MnFeAu4Pd3 (space group P-1), P-1 order with 67% unlike pairs by r²SCAN → DOS near EF (about ±0.4 eV) 0.471 states/eV per atom, spin polarization ratio near the Fermi energy -38.44 %, maximum local spin moment 4.317 μ_B, relative energy vs. Cm ordering -0.665 meV per atom
Rh6CuNiAl4 (space group I4/mmm), (001) plane strained biaxially by +2.4% by BEEF-vdW → DOS near EF (about ±0.4 eV) 0.652 states/eV per atom, spin polarization ratio near the Fermi energy -23.76 %, maximum local spin moment 0.826 μ_B
AuSn2Sb3 (space group Cm), ordered, space group Cm by r²SCAN → DOS near EF (about ±0.4 eV) 0.254 states/eV per atom, relative energy vs. Cc ordering 16.75 meV per atom
ScIn2S4 (space group Imma) by LDA → DOS near EF (about ±0.4 eV) 0.399 states/eV per atom
LuIn3 (space group Pm-3m), on the lattice of NpIn3 by PBEsol → DOS near EF (about ±0.4 eV) 0.445 states/eV per atom, Hill-averaged shear modulus GH 27.05 GPa, Hill Young's modulus EH 69.97 GPa, single-crystal elastic constant C11 88.73 GPa, single-crystal elastic constant C12 40.32 GPa, single-crystal elastic constant C44 29.13 GPa
Ba3Mg6Pt3Ag2Au (space group Fmm2), (010) plane strained biaxially by -1.5% by r²SCAN+SOC (remark: doubtful: the average over energy may be far from the value at the Fermi level itself, and can even change the other way) → DOS near EF (about ±0.4 eV) 0.422 states/eV per atom
CeAs5 (space group P21/m), external pressure of 3 GPa by HSE06 → DOS near EF (about ±0.4 eV) 0.176 states/eV per atom, maximum local spin moment 0.966 μ_B
FePd4Zn (space group P4/mmm) by mTASK (remark: not the ground state) → DOS near EF (about ±0.4 eV) 0.436 states/eV per atom, maximum local spin moment 3.616 μ_B
Cu9Hg2Ge (space group P4/mmm), on the lattice of Cu9Zn2Ge by r²SCAN → DOS near EF (about ±0.4 eV) 0.234 states/eV per atom
Sr3Ta2TiO9 (space group P-3m1), uniaxially strained by -0.8% along [11-20] by LDA → DOS near EF (about ±0.4 eV) 0.205 states/eV per atom, energy relative to the unstrained structure 0.620 meV per atom, uniaxial tensile stress (negative in compression) -2.053 GPa
HfCo2Ga (space group Pm-3m) by SCAN+rVV10 → DOS near EF (about ±0.4 eV) 0.392 states/eV per atom, spin polarization ratio near the Fermi energy 17.31 %, maximum local spin moment 0.986 μ_B
Pb2Cd5SeTe6 (space group R3m), on the lattice of Pb2Ge5SeTe6 by BEEF-vdW → DOS near EF (about ±0.4 eV) 0.295 states/eV per atom
InV4Cu3O12 (space group Im-3) by mTASK → DOS near EF (about ±0.4 eV) 0.318 states/eV per atom, spin polarization ratio near the Fermi energy 97.70 %, maximum local spin moment 1.321 μ_B
Sb3Te4 (space group P63/m), on the lattice of Sb3Se4 by HSEsol → DOS near EF (about ±0.4 eV) 0.382 states/eV per atom
ZrTiPt10P2 (space group I4/mmm), on the lattice of TiAlPt10P2 by r²SCAN → DOS near EF (about ±0.4 eV) 0.445 states/eV per atom
Mn5Sn6 (space group Immm), at the lattice parameters of Mn5Ga6 by PBEsol → DOS near EF (about ±0.4 eV) 0.890 states/eV per atom, spin polarization ratio near the Fermi energy -35.68 %, maximum local spin moment 1.528 μ_B
Zr2WTi2C5 (space group R-3m), external pressure of 4 GPa by HSE12s → DOS near EF (about ±0.4 eV) 0.168 states/eV per atom
NbMoCu2Al4 (space group C222) by v2-sregTM → DOS near EF (about ±0.4 eV) 0.608 states/eV per atom
Mg4NiPtS8 (space group C2/m), +0.8% uniaxial strain along [100] by HSE06 (remark: doubtful: the average over energy may be far from the value at the Fermi level itself, and can even change the other way) → DOS near EF (about ±0.4 eV) 0.149 states/eV per atom
WNb3Se8 (space group P-6m2) by vdW-DF2 → DOS near EF (about ±0.4 eV) 0.631 states/eV per atom
W2Ru4IrPt (space group C2), ordered, space group Amm2 by HISS → DOS near EF (about ±0.4 eV) 0.267 states/eV per atom
Pb3ZrTiRuO9 (space group Amm2) by HSE06 → DOS near EF (about ±0.4 eV) 0.063 states/eV per atom, spin polarization ratio near the Fermi energy -99.99 %, maximum local spin moment 1.251 μ_B
Y5Ti3N8 (space group R-3m), uniaxially strained by +0.8% along [1-100] by r²SCAN+SOC → DOS near EF (about ±0.4 eV) 0.281 states/eV per atom
CaPdGa4 (space group Cmcm) by PBEsol → DOS near EF (about ±0.4 eV) 0.329 states/eV per atom